Q: What does DFT (r2SCAN) give for an ordered alloy with Sc on 1 of 4 Ga sites in GaN in P63mc (wurtzite structure, neutral Ga3ScN4 cell of symmetry P3m1, Sc fills whole (0001) planes, in tension along [0001], other stresses relaxed)?
A: The distance between the Sc-N neighbours that the load stretches most (at 0% tensile strain) is 2.133 Å, the distance between the Sc-N neighbours that the load stretches most (at 1% tensile strain) is 2.145 Å, the distance between the Sc-N neighbours that the load stretches most (at 2.5% tensile strain) is 2.165 Å, the distance between the Sc-N neighbours that the load stretches most (at 5% tensile strain) is 2.206 Å, the distance between the Sc-N neighbours that the load stretches most (at 7.5% tensile strain) is 2.258 Å and the distance between the Sc-N neighbours that the load stretches most (at 10% tensile strain) is 2.319 Å.